DFT results

DFT-r2SCAN predicts that neutral V_Sc (site 2 of 2) in Sc3GaAl2N6 (P-3m1, No. 164) (48-atom cell) has a mean outward shift of the defect site's first shell of neighbours of 0.077 Å and a largest shift of a host atom of 0.096 Å.